Computed values

Within DD-PBE0 on HSE06 geometries, nitrogen at the oxygen position paired with aluminum at the titanium position in anatase TiO2 [No. 141] (charge +1, spin 1/2, about Cs symmetry, nucleus: O with 1 Al at 1.89 Å and 2 Ti at 1.90 to 1.96 Å, 2.66 Å from the atom with the most spin, mean of 2 alike) is found to have an isotropic ¹⁷O hyperfine coupling a of -10.1 MHz, an axial ¹⁷O hyperfine coupling b (A∥ = a + 2b) of -2.04 MHz, a quadrupole coupling eQVzz/h of ¹⁷O of -1.06 MHz and a net spin on the atom (in its Voronoi cell) of 0.013 electrons.
Within r²SCAN on HSE06 geometries, mercury at the aluminum position in α-Al2O3 [No. 167] (charge 0, spin 1/2, about C1 symmetry, nucleus: O with 4 Al at 1.84 to 2.00 Å, 6.01 Å from the atom with the most spin) (remark: in a test radical the isotropic part was over 25% off the all-electron value) is found to have an isotropic ¹⁷O hyperfine coupling a of -8.17 MHz and an axial ¹⁷O hyperfine coupling b (A∥ = a + 2b) of -4.35 MHz.